Calculated properties

Within r2SCAN, CsCu2P4 (I4/mmm, #139) is found to have a net magnetic moment μ of 0.00 μ_B/atom.
Within r²SCAN+rVV10, Eu2AgAlSn2 (P3m1, #156) is found to have a bulk modulus B of 52 GPa.
Mg3Mn2ZnP4 (P3m1, #156) was studied in r²SCAN+rVV10, where its density equals 3.48 g/cm³ and its cohesive energy per atom equals 3.46 eV per atom.
Within r2SCAN, LiSc(CO3)2 (R-3, #148) is found to have a net magnetic moment μ of 0.00 μ_B/atom.
Within r²SCAN+rVV10, PbBe(OH)4 (P21, #4) is found to have a computed energy band gap of 4.29 eV.
silver(I) sulfide (Ag2S) (Cmcm, #63) was studied in a fit to the RPA's screening (on r²SCAN's bands), where its inverse screening length μ equals 1.35 Å⁻¹.
Within PBE, neptunium diarsenide (NpAs2) (P4/nmm, #129) is found to have a net magnetic moment μ of 0.00 μ_B/atom.
VSiAs (P4/nmm, #129) was studied in r2SCAN, where its bulk modulus B equals 158 GPa.
Na4(N3)I3 (P-3m1) was studied in PBE, where its net magnetic moment μ equals 0.00 μ_B/atom.
Within HSE06, SrZrGeO5 (C2/c, #15) is found to have a computed direct band gap of 5.52 eV.
Nb2FeSi2 (P4/mbm) was studied in r2SCAN, where its net magnetic moment μ equals 0.00 μ_B/atom.
LuPdAl2 (Cmcm) was studied in r2SCAN, where its net magnetic moment μ equals 0.00 μ_B/atom.
LuHBr2 (Immm, #71) was studied in HSE06, where its computed direct band gap equals 4.46 eV.
Rb2Pb3O7 (C2, #5) was studied in r²SCAN+rVV10, where its volume per atom equals 15.8 Å3/atom.
Within r2SCAN, InSn4 (P6/mmm) is found to have a ΔEf of 0.10 eV per atom.
LuAuSe2 (R-3m, #166) was studied in r²SCAN+rVV10, where its ΔEf equals -1.22 eV per atom.
Within PBE with spin-orbit coupling in second variation, MnPdP (P4/nmm) is found to have a MCA constant K from DFT-PBE of 1.63 MJ/m³, a MCA energy per magnetic site calculated with the PBE functional of 0.402 meV and an orbital moment at the site with the largest magnetic moment (PBE) of 0.022 μ_B.
Rb3W2Br9 (R3m) was studied in r2SCAN, where its volume per atom equals 32.2 Å3/atom.
Rb4TiRuO6 (Amm2, #38) was studied in r²SCAN+U, where its computed direct band gap equals 1.18 eV.
CaMnInO4 (C2) was studied in r2SCAN, where its volume per atom equals 11.8 Å3/atom.
Within r²SCAN+rVV10, CsNa2Au3S3 (Pmma, #51) is found to have a volume per atom of 26.0 Å3/atom.
Within PBEsol+DMFT at 600 K with a fixed double counting, Ti4As3 (I-43d, #220) is found to have a percentage of magnetic-ion-derived states at the poorer edge of the DMFT gap Eg, reported as 0 if Eg is zero or set by a wide band of 0.0 %.
Ba2ZnAs2 (Ibam, #72) was studied in r2SCAN, where its computed energy band gap equals 0.95 eV.
Na5Li(O2)3 (P-6m2, #187) was studied in r2SCAN, where its volume per atom equals 11.7 Å3/atom.